First-principles data

Calculations on Lu3ScSb4 [Pm-3m] (+1.5% uniaxial strain along [111]) with LDA yield a computed energy gap of 0.0 eV. Calculations on delta-WN [P-6m2] with optB88-vdW yield a computed energy gap of 0.0 eV. Calculations on CdCN2 [R-3m] (+1.2% shear strain between [11-20] and [0001]) with HSE06 yield a computed energy gap of 3.6 eV. With HSE06, we obtain for Cu2Ag7 [P-31m] a computed energy gap of 0.0 eV.